Calculated properties

Crystal  Space group  Method  Remark  Result
tetragonal MnMgKAs2  #119  r²SCAN  -  maximum local magnetic moment 4.01 Bohr magnetons; magnetic polarization J 0.37 T; modulus of the electron spin polarization P(EF) 100 %; energy advantage of parallel spin alignment over the best alternative arrangement 42 meV per magnetic atom
trigonal Zr7NiTe14  #147  r²SCAN  the magnetic order is undecided  maximum local magnetic moment 0.87 Bohr magnetons; magnetic polarization J 0.01 T; modulus of the electron spin polarization P(EF) 35 %; energy advantage of parallel spin alignment over the best alternative arrangement 3 meV per magnetic atom
tetragonal Re2La5Si2Sb2O3Br  #129  r2SCAN+rVV10  the magnetic order is undecided  maximum local magnetic moment 0.14 Bohr magnetons; magnetic polarization J 0.00 T; modulus of the electron spin polarization P(EF) 0.00 %; energy advantage of parallel spin alignment over the best alternative arrangement 0.0 meV per magnetic atom
cubic Tc2NiO8  #198  r2SCAN+U  the magnetic order is undecided  maximum local magnetic moment 1.71 Bohr magnetons; magnetic polarization J 0.00 T; energy advantage of parallel spin alignment over the best alternative arrangement -4 meV per magnetic atom